Computed values

| Formula | Case | Functional | Remark | Result |
|---|---|---|---|---|
| reaction CuCl* → Cu* + Cl* on Al-terminated θ-CuAl2(001) precovered with 4.1 CH3 per nm² | 1.46 nm² of surface per periodic cell | harmonic transition-state theory on RPBE//rev-vdW-DF2 | the surface itself rearranges; an adsorbed state may be short-lived; it may split as it lands; no saddle, as the path falls straight to the products | log10 of the rate constant of the forward reaction in s⁻¹ at 200 °C 11.5; log10 of the rate constant of the forward reaction in s⁻¹ at 300 °C 11.7; log10 of the rate constant of the forward reaction in s⁻¹ at 400 °C 11.8 |
| reaction Mo(N(CH3)2)2* → Mo(N(CH3)2)* + N(CH3)2* on Si-terminated tetragonal MoSi2(112) | - | rev-vdW-DF2 | this method puts whole depositions too far uphill | surface reaction energy ΔE, each adsorbate in its own cell 0.28 eV |